First-principles data

According to DFT-PBE, the GePd2Si(0 1 0) surface (Pmc2_1) (18.5 Å thick film) (remark: doubtful: it includes the strain energy of another functional's geometry) has a surface energy σ of 1.4 J/m^2.
At the AM05 level, the MnP-type nickel monosilicide(0 0 1) surface (5.5 Å thick film) (remark: doubtful: it includes the strain energy of another functional's geometry) shows a surface energy σ of 2.2 J/m^2.
At the rev-vdW-DF2 level, the (010) surface of TiGeSi (Fdd2) (10.8 Å film) (remark: doubtful: it includes the strain energy of another functional's geometry) shows a surface energy σ of 1.9 J/m^2.
At the DFT-PBEsol level, the Co2NiSi6(1 0 0) surface (Immm) (5.7 Å thick film) (remark: doubtful: it includes the strain energy of another functional's geometry) shows a surface energy σ of 2.0 J/m^2.
According to PET-OMat-S (machine-learned potential), the (100) surface of TaNbP2 (Imm2) (6.7 Å film) has a surface energy σ of 2.5 J/m^2.
According to RPBE, the LiMgP(10-10) surface (P-62m) (22.7 Å thick film) (remark: doubtful: it includes the strain energy of another functional's geometry) has a surface energy σ of 0.8 J/m^2.
According to DFT-PBEsol, the L10 FeNi(1 0 1) surface (P4/mmm) (12.3 Å thick film) (remark: doubtful: it includes the strain energy of another functional's geometry) has a surface energy σ of 2.5 J/m^2.
At the DFT-PBEsol level, the CoFe(10-10) surface (R-3m) (3.6 Å thick film) shows a surface energy σ of 2.7 J/m^2.
According to DFT-PBEsol, the α-bismuth(10-11) surface (18.6 Å thick film) has a surface energy σ of 0.4 J/m^2. Measurements on Bi (phase not stated) find a mean surface energy of 0.5 J/m² (513 K).
At the PET-MAD-S 1.6 (machine-learned potential) level, the (11-20) surface of Zr2CSn MAX phase (P63/mmc) (6.8 Å film) shows a surface energy σ of 2.1 J/m^2.
At the MACE-MPA-0 (machine-learned potential) level, the (11-20) surface of delta-WN (P-6m2) (11.5 Å film) shows a surface energy σ of 2.3 J/m^2.
At the DFT-PBE level, the B2 CuPd(1 1 0) surface (10.5 Å thick film) (remark: doubtful: it includes the strain energy of another functional's geometry) shows a surface energy σ of 1.6 J/m^2.
According to r2SCAN+D3(BJ), the Cd2Hg2SeTe3(11-20) surface (R3m) (11.6 Å thick film) (remark: doubtful: it includes the strain energy of another functional's geometry) has a surface energy σ of 0.3 J/m^2.
At the revPBE level, the Al4AsP2Sb(11-20) surface (R3m) (4.1 Å thick film) (remark: doubtful: it includes the strain energy of another functional's geometry) shows a surface energy σ of 0.5 J/m^2.
At the PET-MAD-S 1.6 (machine-learned potential) level, the (010) surface of MgCd3O4 (Amm2) (4.3 Å film) (remark: doubtful: this method may have relaxed the cell to another structure than the given one) shows a surface energy σ of 2.1 J/m^2.
At the DFT-PBE level, a (0 0 1) slab of TaSi2 (tantalum disilicide) (I4/mmm) (16.3 Å thick film) (remark: doubtful: it includes the strain energy of another functional's geometry) shows a surface energy σ of 1.9 J/m^2.
At the MACE-MPA-0 (machine-learned potential) level, the O6TeY2(10-11) surface (R-3) (4.9 Å thick film) shows a surface energy σ of 0.7 J/m^2.
According to DFT-PBEsol, the (010) surface of SnGeSTe (Cm) (6.3 Å film) (remark: doubtful: it includes the strain energy of another functional's geometry) has a surface energy σ of 0.4 J/m^2.
At the r2SCAN+SOC level, the Hg2K(1 0 0) surface (Imma) (10.2 Å thick film) (remark: doubtful: it includes the strain energy of another functional's geometry) shows a surface energy σ of 0.3 J/m^2.
At the MEAM (force field) level, the hcp cobalt(0001) surface (P6_3/mmc) (6.0 Å thick film) shows a surface energy σ of 2.1 J/m^2. Measurements on Co (β (HCP), P63/mmc) find a mean surface energy of 2.1 J/m².
According to MACE-MPA-0 (machine-learned potential), the (110) surface of ZrGeTe4 (Cmc21) (7.7 Å film) has a surface energy σ of 0.5 J/m^2.
At the DFT-PBEsol level, the O2Sm2Te(1 0 1) surface (I4/mmm) (7.5 Å thick film) shows a surface energy σ of 0.8 J/m^2.
According to PET-OMAD-S (machine-learned potential), a (1 1 0) slab of Rh (rhodium) (Fm-3m) (8.0 Å thick film) has a surface energy σ of 2.6 J/m^2.
At the DFT-PBE level, the Cu2GeSe4(1 0 1) surface (I-42m) (14.3 Å thick film) (remark: doubtful: it includes the strain energy of another functional's geometry) shows a surface energy σ of 0.3 J/m^2.